First-principles data

Calculations on the TiCuSi (0 0 1) surface (Pnma) (Ti termination above Si) with DFT-r2SCAN yield an E_vac − EF of 3.9 eV.

Calculations on the (111) surface of Li2PtIn (F-43m) (ending in half a plane of Li over In) with DFT-r2SCAN yield an E_vac − EF of 3.5 eV.

Calculations on the Ti2Sn (10-10) surface (P6_3/mmc) (a half-occupied layer of Ti termination above TiSn) with DFT-r2SCAN yield an E_vac − EF of 3.8 eV.

Calculations on the Cr5Si3B (0001) surface (P6_3/mcm) (Cr (out of Cr2B) termination above Cr3Si3) with DFT-r2SCAN yield an E_vac − EF of 3.8 eV.